{"formula": "TiGeO4", "sg": "Cmmm", "xc": "r2SCAN+rVV10", "density [g/cm³]": 5.20, "energy above competing phases [meV/atom]": 13, "cohesive energy [eV/atom]": 6.02}
{"formula": "Hf15PdN8", "sg": "Imm2", "xc": "DFT-r2SCAN", "density [g/cm³]": 13.11, "energy above competing phases [meV/atom]": 183, "cohesive energy [eV/atom]": 6.98, "states at Fermi level [per eV per atom]": 0.46}
{"formula": "InCu2BS4", "sg": "I-42m", "xc": "DFT-r2SCAN", "density [g/cm³]": 4.58, "energy above competing phases [meV/atom]": 20, "cohesive energy [eV/atom]": 4.05}
{"formula": "HoHfN2", "sg": "P4/mmm", "xc": "DFT-r2SCAN", "density [g/cm³]": 12.10, "energy above competing phases [meV/atom]": 91, "states at Fermi level [per eV per atom]": 0.19}
{"formula": "MnNiBi2O6", "sg": "C2/c", "xc": "r2SCAN+U", "density [g/cm³]": 8.87, "energy above competing phases [meV/atom]": 15}
{"formula": "Ir2MgO6", "sg": "P4_2/mnm", "xc": "DFT-r2SCAN", "density [g/cm³]": 8.84, "energy above competing phases [meV/atom]": -52, "cohesive energy [eV/atom]": 5.02, "states at Fermi level [per eV per atom]": 0.22}
{"formula": "Zn4SeS3", "sg": "I-42m", "xc": "r2SCAN+rVV10", "density [g/cm³]": 4.52, "energy above competing phases [meV/atom]": 5, "cohesive energy [eV/atom]": 3.26}
{"formula": "BiRh2Li", "sg": "Fm-3m", "xc": "DFT-r2SCAN", "density [g/cm³]": 11.25, "energy above competing phases [meV/atom]": 17, "cohesive energy [eV/atom]": 3.98, "states at Fermi level [per eV per atom]": 0.52}
{"formula": "SnBaLi2Te4", "sg": "I-42m", "xc": "r2SCAN+rVV10", "density [g/cm³]": 4.88, "energy above competing phases [meV/atom]": 2, "cohesive energy [eV/atom]": 3.43}
{"formula": "Ag16Zn8Si8Se31S", "sg": "P1", "xc": "r2SCANh", "density [g/cm³]": 5.36, "energy above competing phases [meV/atom]": 3}
{"formula": "GdLiTe2", "sg": "P3m1", "xc": "DFT-r2SCAN", "density [g/cm³]": 5.40, "energy above competing phases [meV/atom]": 15, "cohesive energy [eV/atom]": 4.03}
{"formula": "CoSi3P3", "sg": "P2_1", "xc": "r2SCAN+rVV10", "density [g/cm³]": 3.68, "energy above competing phases [meV/atom]": -19, "cohesive energy [eV/atom]": 4.64}
{"formula": "Ge2Se3", "sg": "P2_1/c", "xc": "r2SCAN+rVV10", "density [g/cm³]": 4.81, "energy above competing phases [meV/atom]": 115, "cohesive energy [eV/atom]": 3.41}
{"formula": "Ni2LaP2", "sg": "I4/mmm", "xc": "DFT-PBEsol", "density [g/cm³]": 7.08, "energy above competing phases [meV/atom]": 14, "states at Fermi level [per eV per atom]": 0.38}
{"formula": "Sc3LiO4", "sg": "Pm-3m", "xc": "DFT-r2SCAN", "density [g/cm³]": 4.13, "energy above competing phases [meV/atom]": 20, "cohesive energy [eV/atom]": 6.33, "states at Fermi level [per eV per atom]": 0.20}
{"formula": "beta-FeSi2", "xc": "DFT-PBEsol", "density [g/cm³]": 5.10, "energy above competing phases [meV/atom]": -90, "expt.": "density 4.93 g/cm³ (298 K, pycnometric)"}
{"formula": "IrNaO2", "sg": "R-3m", "xc": "DFT-r2SCAN", "density [g/cm³]": 9.26, "energy above competing phases [meV/atom]": 59, "cohesive energy [eV/atom]": 4.62}
{"formula": "Pd2TbGe", "sg": "Pnma", "xc": "DFT-r2SCAN", "density [g/cm³]": 10.11, "energy above competing phases [meV/atom]": -10, "states at Fermi level [per eV per atom]": 0.33}
{"formula": "Mg2Ti5C3", "sg": "R-3m", "xc": "DFT-r2SCAN", "density [g/cm³]": 3.73, "energy above competing phases [meV/atom]": 31, "cohesive energy [eV/atom]": 5.61, "states at Fermi level [per eV per atom]": 0.48}
{"formula": "Sn9TiO20", "sg": "C2/m", "xc": "DFT-r2SCAN", "density [g/cm³]": 6.66, "energy above competing phases [meV/atom]": 11, "cohesive energy [eV/atom]": 4.99}
{"formula": "TeS4O14", "sg": "P21/c", "xc": "r2SCAN+rVV10", "density [g/cm³]": 3.20, "energy above competing phases [meV/atom]": -13, "cohesive energy [eV/atom]": 4.09}
{"formula": "Al7AgBa2", "sg": "P4mm", "xc": "DFT-r2SCAN", "density [g/cm³]": 4.04, "energy above competing phases [meV/atom]": 10, "cohesive energy [eV/atom]": 3.49, "states at Fermi level [per eV per atom]": 0.32}
{"formula": "VBO4", "sg": "I-4", "xc": "r2SCAN+U", "density [g/cm³]": 2.50, "energy above competing phases [meV/atom]": 17}
{"formula": "ScNbSi", "sg": "Pnma", "xc": "DFT-r2SCAN", "density [g/cm³]": 5.01, "energy above competing phases [meV/atom]": 56, "cohesive energy [eV/atom]": 5.68, "states at Fermi level [per eV per atom]": 0.72}